{"formula": "cubic VTi3N4", "sg": "Pm-3m, #221", "case": "neutral missing vanadium atom (Va_V), under vanadium-rich conditions", "xc": "r²SCAN", "unrelaxed formation energy [eV]": 2.61, "change of net moment [μB]": 2.2}
{"formula": "cubic Ti7SiN8", "sg": "Fm-3m, #225", "case": "neutral missing titanium atom (V_Ti), Wyckoff position 4a at (0, 0, 0), Ti-rich limit", "xc": "r²SCAN", "unrelaxed formation energy [eV]": 1.49, "change of net moment [μB]": 0.0}
{"formula": "tetragonal Co2ZrSi2", "sg": "I4/mmm, #139", "case": "neutral missing silicon atom (V_Si), under silicon-rich conditions", "xc": "r²SCAN", "unrelaxed formation energy [eV]": 4.07, "change of net moment [μB]": 0.0}
{"formula": "orthorhombic ZrCa2O4", "sg": "Pbam, #55", "case": "neutral missing oxygen atom (V_O), Wyckoff site 4g, x = 0.23, y = 0.04, z = 0, oxygen-rich environment", "xc": "r²SCAN", "unrelaxed formation energy [eV]": 7.10, "change of net moment [μB]": 0.0}
{"formula": "Al4Sb3As", "sg": "P-43m", "case": "neutral Al vacancy, Al-rich", "xc": "r²SCAN+rVV10", "unrelaxed formation energy [eV]": 3.63}
{"formula": "L21 FeCo2Si", "case": "neutral missing iron atom (V_Fe), under iron-rich conditions", "xc": "r²SCAN", "unrelaxed formation energy [eV]": 1.29, "change of net moment [μB]": -7.6}
{"formula": "Ga5Lu3O12 garnet", "case": "neutral missing oxygen atom (V_O), under oxygen-rich conditions", "xc": "r²SCAN", "unrelaxed formation energy [eV]": 5.61, "change of net moment [μB]": 0.0}
{"formula": "hexagonal ZnBaSiO4", "sg": "P63, #173", "case": "neutral missing barium atom (V_Ba), 2b site (1/3, 2/3, 0.03), Ba-rich conditions", "xc": "r²SCAN", "unrelaxed formation energy [eV]": 11.24, "change of net moment [μB]": 2}
{"formula": "Zn2SiO4 phase II", "case": "neutral missing oxygen atom (V_O), under oxygen-rich conditions", "xc": "r²SCAN", "unrelaxed formation energy [eV]": 5.81, "change of net moment [μB]": 0.0}
{"formula": "R-Nb2O5", "case": "neutral missing oxygen atom (V_O), under O-rich conditions, 4i site with fractional coordinates 0.15, 0, 0.51", "xc": "r²SCAN", "unrelaxed formation energy [eV]": 6.50}
{"formula": "tetragonal BaGe2P2", "sg": "P42mc, #105", "case": "neutral missing barium atom (V_Ba), Wyckoff position 2a at (0, 0, 0), Ba-rich limit", "xc": "r²SCAN", "unrelaxed formation energy [eV]": 4.58, "change of net moment [μB]": 0.0}
{"formula": "tetragonal BiOSe", "sg": "I4/mmm, #139", "case": "neutral missing bismuth atom (V_Bi), under bismuth-rich conditions", "xc": "r²SCAN", "unrelaxed formation energy [eV]": 4.64}
{"formula": "monoclinic K2Ru(SO4)2·6H2O", "sg": "P21/c, #14", "case": "neutral missing hydrogen atom (V_H), lattice site 4e, (x, y, z) = (0.35, 0.56, 0.41), at the H-rich chemical potential", "xc": "r²SCAN", "unrelaxed formation energy [eV]": 1.59}
{"formula": "tetragonal MgY2Ge2", "sg": "P4/mbm, #127", "case": "neutral missing magnesium atom (V_Mg), under magnesium-rich conditions", "xc": "r²SCAN", "unrelaxed formation energy [eV]": 1.95}
{"formula": "Zr6CoIn2", "sg": "P-62m", "case": "neutral Co vacancy, Co-rich", "xc": "r²SCAN", "unrelaxed formation energy [eV]": 1.93, "change of net moment [μB]": -1}
{"formula": "cubic Cr23C6", "sg": "Fm-3m, #225", "case": "neutral missing chromium atom (V_Cr), Wyckoff position 4a at (0, 0, 0), Cr-rich limit", "xc": "r²SCAN", "unrelaxed formation energy [eV]": 0.24, "change of net moment [μB]": -1.7}